formula & space group & theory & electron effective mass [m_0] \\
\hline
MnSO$_4$·5H$_2$O & P-1, no. 2 & r²SCAN+U+rVV10 & 0.50 \\
Na3Pm2(BO3)3 & Amm2 & r²SCAN & 0.56 \\
Cs3Pd2Cl7 & I4/mmm & r²SCAN+rVV10 & 1.50 \\
WCoPb$_2$O$_6$ & C2/m, no. 12 & r²SCAN+U & 1.40 \\
VO$_2$(A) & P4/ncc, no. 130 & r²SCAN+U & 4.20 \\
ordered FeSe$_{0.5}$S$_{1.5}$ & Pm, no. 6 & r²SCAN & 1.90 \\
FrFeC$_2$O$_6$ & R-3, no. 148 & r²SCAN+U & 7.40 \\
BiPb$_2$RbCl$_8$ & P2/m, no. 10 & r²SCAN+rVV10 & 0.67 \\
K$_{4}$ZnCl$_{6}$ & R-3c & r²SCAN+rVV10 & 0.53 \\
HfBa$_2$P$_2$N$_6$ & R-3m, no. 166 & r²SCAN & 0.65 \\
AcNa$_3$O$_3$ & Pm-3m, no. 221 & r²SCAN & 0.41 \\
BaInF6 & P2/c & r²SCAN & 19.00 \\
V$_3$Pb$_2$O$_9$ & P1, no. 1 & r²SCAN+U & 4.10 \\
AlNiBi$_2$O$_6$ & R3, no. 146 & r²SCAN+U & 3.60 \\
ordered Sr$_{0.5}$Ca$_{0.5}$O$_2$ & C2, no. 5 & r²SCAN & 1.30 \\
RbYSe$_2$O$_8$ & P-3, no. 147 & r²SCAN & 0.64 \\
SiPN3 & Cc & r²SCAN & 0.61 \\
VTaCa$_2$O$_6$ & P-1, no. 2 & r²SCAN+U & 0.99 \\
VMgCs$_2$F$_6$ & Fm-3m, no. 225 & r²SCAN+U & 2.80 \\
α-Sn$_2$Hg$_3$K$_2$S$_8$ & - & r²SCAN+rVV10 & 0.37 \\
C16H10AgClN4O6 & P-1 & r²SCAN+rVV10 & 15.00 \\
C7H10N2 & P21/c & r²SCAN+rVV10 & 3.90 \\
CsAu3Te2 & P-3m1 & r²SCAN+rVV10 & 0.28 \\
FeGdON & Pca2$_1$, no. 29 & r²SCAN & 2.20 \\